We ran r²SCAN+rVV10 on the Mo(C6H6)2 adsorption complex on OH-covered amorphous Al2O3, with 7.2 OH groups/nm² (adsorbed without dissociation, 0.90/nm²) (remark: one small patch, and a learned potential made the glass; the surface is metastable, as it has a lower form) and found that its smallest interatomic distance between non-bonded adsorbate Mo and surface H atoms is 3.08 angstrom and its largest-magnitude change in Mo-C bond length on adsorption (signed) is 0.021 angstrom.